crystal & symmetry & system & theory & volume per atom [Å3/atom] \\
\hline
SiGe & #160 & (0001) biaxial strain, ε = +0.8% & PBE & 22.4 \\
MgScGaO$_4$ & #160 & (0001) biaxial strain, ε = -1.5% & PBEsol & 11.1 \\